{"compound": "tetragonal LuAgO (lutetium silver oxide)", "space_group": "P4/nmm, #129", "method": "DFT (PBEsol)", "remark": "without LO-TO splitting", "highest phonon wavenumber at q = 0 (without LO–TO splitting) [1/cm]": 569}